Calculated properties

| formula | symmetry | case | functional | remark | result |
|---|---|---|---|---|---|
| Pca2₁ ZrO₂ with 3.12% V on cation sites and 1.56% N on anion sites | - | stress-free, one quasi-random Zr31VO63N cell | HSE06 | not checked against measurements | mean electronic dielectric constant 4.74 |
| OH-covered SiO₂ (101) surface (α-cristobalite model) with 4.9 (Si-O)3Si-OH groups per nm² | - | etch step H(g) → H (on its neighbour O), with none of the surface's bonds parted, though O-Si is stretched to 2.3 Å (the first reaction of H• near the Si-O back bond of (*O)2(*S)SiF; S in place of one of the site's O neighbours), 1.63 nm² cell | r2SCAN+rVV10 | - | zero-point correction to the activation barrier from the adsorbed state 0.03 eV; change in zero-point energy from the separated reactants to the transition state 0.06 eV; ZPE contribution to the adsorption energy of the unreacted adsorbed state 0.04 eV; zero-point correction to ΔEr, infinitely separated reactants to product 0.25 eV |
| cristobalite-like GeSe₂ | I4̄2d, #122 | Ir(Ge) | r2SCAN+rVV10 | - | Bader charge on Ir for defect charge state q = +1 0.22 e; Bader charge on Ir for defect charge state q = 0 0.21 e; Bader charge on Ir for defect charge state q = -1 0.23 e; Bader charge on Ir for defect charge state q = -2 0.23 e; Bader charge on Ir for defect charge state q = -3 0.20 e |
| amorphous In-Ga-Zn-O (In:Ga:Zn = 3:2:1) | - | In atom (bonded to 5 O at 2.05 to 2.22 Å), defect-free, quenched sample 4 | LAK on r2SCAN geometries | such values missed their lab check, which had only other elements; a learned potential made the glass | ¹¹⁵In nuclear quadrupole coupling constant (C_Q) 233 MHz |
| a-InZnO (In:Zn = 1:2) | - | O atom (bonded to 2 In and 1 Zn; 2.58 Å from the defect) at interstitial H (charge -1; as H on metal; nearest metals Zn at 1.7 Å, Zn at 2.0 Å, In at 2.0 Å, In at 2.8 Å and Zn at 3.3 Å) | HSE06 on r2SCAN geometries | such values missed their lab check; a learned potential made the glass; it may ionize in a larger cell; usually not the lowest form at this charge | C_Q(¹⁷O) 4.30 MHz |
| amorphous In-Ga-Zn-O (In:Ga:Zn = 4:1:1) | - | hydroxyl's H at interstitial H (charge -1; with two electrons trapped on metals) | r2SCAN | such values missed their lab check, which had only other elements; a learned potential made the glass; some sites may ionize in a larger cell; some sites aren't minima in HSE06; most sites include a lasting rearrangement of the glass; most sites are probably less stable than at charge +1 | mean abs(C_Q) for ²H over 30 sites 0.242 MHz; minimum magnitude of the ²H quadrupolar coupling constant C_Q over 30 sites 0.140 MHz; unsigned quadrupolar coupling C_Q of the ²H nucleus, greatest value among 30 sites 0.298 MHz; ²H NQCC (C_Q) magnitude scatter (1σ, N = 30 sites) 0.047 MHz; ⟨abs(C_Q)⟩ of ²H over 7 sites whose O is bonded to 2 In 0.223 MHz; mean magnitude of the ²H quadrupolar coupling constant C_Q over the 7 sites whose O is bonded to 2 In and 1 Zn 0.243 MHz |
| bixbyite In₂O₃ | - | V(In)–Ga(In) center, on the In site with 6 O neighbours at a mean 2.19 Å and the In site with 6 O neighbours at a mean 2.19 Å, net spin 0 μB at charge -1 and 1 μB at charge -2, in a metastable form at charge -1 | HISS | a lower electronic state was found; one charge is never the lowest (negative U); one vibration describes it poorly; such values missed their lab check | Huang–Rhys factor in charge state -1, starting from the geometry of charge state -2 62; accepting-mode phonon energy ħΩ for charge state -1, along the -1/-2 configuration coordinate 59 meV; accepting-mode phonon energy ħΩ for charge state -2, along the -1/-2 configuration coordinate 30 meV |
| initially bare InP(110), after adsorbing 4.1 O per nm² | - | 1.47 nm² cell | HSE06//r2SCAN+rVV10 | a rebuilt layer, which a real surface needn't reach; r2SCAN+rVV10 missed its lab check on level shifts | VBM of the upper half of the slab vs. vacuum -5.58 eV; E_LUMO − E_vac for the upper half of the slab -3.74 eV |
| β-Si₃N₄(0001) with 6.0 × 10¹⁴ Cl/cm² and 6.0 × 10¹⁴ NH/cm² | - | etch step (*N)2(*NH)SiCl + HF(g) → (*N)2SiClF + *NH2 (HF breaking the Si-N back bond (to *NH)), 1.50 nm² cell | r2SCAN+rVV10 | one edge is a state of the slab's back | highest occupied level of the slab relative to the vacuum level before reaction -6.42 eV; slab LUMO energy vs. vacuum before the reaction step -1.85 eV |
| beta-Ga₂O₃ | - | Sr(Ga), on the Ga site with 6 O neighbours at a mean 2.00 Å, net spin 1 μB at charge +2 and 2 μB at charge +1 | HSE06 | the same atoms are lower as another defect; the spin is unsure; may be a broken-symmetry spin state; the host also self-traps holes; such energies were too low in their lab check | Franck-Condon photoionization energy for hole release from charge +2 1.77 eV |
| freestanding Hf₀.₅Zr₀.₅O₂ membrane with (001) faces and 6 cation layers, derived from the monoclinic P21/c polymorph | - | Hf and Zr in alternate planes, 2×1 cell, bare, doped with 1 La for Hf and 1 F for O per 53 Å² cell, dopants in the middle layers | r2SCAN+rVV10 | not checked against measurements; its sign can depend on which middle layer the dopants took | ΔE_vac(doped) − ΔE_vac(undoped), both taken as the originally higher-E_vac face minus the originally lower one -0.04 eV |
| reaction SiH3Cl* → SiH3* + Cl* on Si-terminated PtSi(011) (axes b < a < c) precovered with 3.8 CH3 per nm² | - | 1.58 nm² cell | r2SCAN+rVV10//rev-vdW-DF2 | the same calculation in rev-vdW-DF2 missed its lab check on clean surfaces' barriers | activation energy from the adsorbed reactant 0.51 eV; reverse Ea relative to isolated adsorbed products 2.15 eV; transition-state energy referenced to the vapour-phase reactant 0.12 eV; change in transition-state energy from the clean surface, with both energies relative to the gas 0.05 eV |